Calculated properties

At the MACE-MPA-0 (machine-learned potential) level, CoPdNi2 (space group C2/m, monoclinic) shows a lowest zone-center optical phonon frequency (negative if imaginary) of 122.4 cm⁻¹. According to PET-OMAD-S (machine-learned potential), PbSiGe2 (space group Pmn21, orthorhombic) has a lowest zone-center optical phonon frequency (negative if imaginary) of 34.28 cm⁻¹. According to DFT (LDA), a sheet of graphite (C) (space group P63/mmc) (3 layers) has a lowest zone-center optical phonon frequency (negative if imaginary) of 23.98 cm⁻¹. At the DFT-PBE level, GaAlTeO6 (space group P-421m) shows a lowest zone-center optical phonon frequency (negative if imaginary) of 126.3 cm⁻¹. At the PET-MAD-S 1.6 (machine-learned potential) level, WMoN2 (space group P3m1, trigonal) shows a lowest zone-center optical phonon frequency (negative if imaginary) of 82.30 cm⁻¹. At the PET-OMat-S (machine-learned potential) level, Cs2ZrPAs (space group Immm, orthorhombic) (remark: doubtful: it relaxed to a cell whose proportions differ from the given one's by over 8%) shows a lowest zone-center optical phonon frequency (negative if imaginary) of 59.87 cm⁻¹. According to PET-MAD-S 1.6 (machine-learned potential), Sc3In2N5 (space group Immm, orthorhombic) has a lowest zone-center optical phonon frequency (negative if imaginary) of 118.4 cm⁻¹. At the bond-order (force field) level, Cd5SeTe4 (space group R3m, rhombohedral) shows a lowest zone-center optical phonon frequency (negative if imaginary) of 27.73 cm⁻¹.